First-principles data

## La2Ni3Si2(001) (#12), d_slab = 5.9 Å
HSE12 results
calculated band gap: 0.00 eV

## FeINaO6(11-20) (#149), d_slab = 10.0 Å
HISS results
calculated band gap: 1.81 eV

## Co2NiPd (#119)
DFT (PBEsol) results
calculated band gap: 0.00 eV

## AuBaSn(11-20) (#194), d_slab = 4.7 Å
hybrid DFT (HSE06) results
calculated band gap: 0.00 eV

## CMg2NTi4(11-20) (#164), d_slab = 6.1 Å
hybrid DFT (HSE06) results
calculated band gap: 0.00 eV

## Cs3Au2Br (P4/mmm), (110) surface, 8.9 Å film
DFT (PBEsol) results
calculated band gap: 1.97 eV

## BaIrGaO6 (P312), (11-20) surface, 10.4 Å film
hybrid DFT (HSE06) results
calculated band gap: 0.93 eV

## GaOs4SnW2 (#123)
DFT (r2SCAN) results
calculated band gap: 0.00 eV

## PtY2(001) (#62), d_slab = 17.4 Å
v2-sregTM results
calculated band gap: 0.00 eV

## In5ScTi4 (#123)
hybrid DFT (HSE06) results
calculated band gap: 0.00 eV

## Cu2I6Rh (#148)
r2SCAN+D3(BJ) results
calculated band gap: 0.00 eV

## Bi2O2Se(001) (#15), d_slab = 5.7 Å
HISS results
calculated band gap: 3.18 eV

## HfMgZn(100) (#129), d_slab = 9.6 Å
hybrid DFT (HSE06) results
calculated band gap: 0.00 eV

## Pb2Pd(100) (#140), d_slab = 10.3 Å
hybrid DFT (HSE06) results
calculated band gap: 0.00 eV
lab value: bulk Pb2Pd (C16, I4/mcm): band gap = 0 eV (a metal, no gap)

## Te4V(100) (#124), d_slab = 6.4 Å
HISS+SOC results
calculated band gap: 0.00 eV

## AlAs8Ga4In3 (#6)
M06-HF results
calculated band gap: 5.36 eV

## AlSF (P3m1)
HSE06+D3 results
calculated band gap: 5.71 eV

## Al2CaGa(001) (#62), d_slab = 16.9 Å
DFT (PBEsol) results
calculated band gap: 0.00 eV

## Al5CuRu4, slab cut parallel to the (110) plane, ~9 Å thick ({310} of the parent cubic lattice)
hybrid DFT (HSE06) results
calculated band gap: 0.00 eV

## BeCdHgS3 (#156)
DFT-LDA results
calculated band gap: 0.70 eV

## In2Sn7 (P-31m)
HSE12s+SOC results
calculated band gap: 0.00 eV

## Al2InNP2 (#44)
r2SCANh results
calculated band gap: 1.83 eV

## CaIn2Ni(001) (#63), d_slab = 11.3 Å
HSEsol results
calculated band gap: 0.00 eV

## SiTe2 (Ibam)
HSE06+D3 results
calculated band gap: 1.14 eV